We ran DFT (PBEsol) on ZrHfSiO6 [P1, No. 1] (remark: doubtful: the cell and its end members may not have kept one structure) and found that its enthalpy of mixing ΔH_mix from the C2 end members HfZr2O6 and HfSi2O6 is -2.971 meV per atom.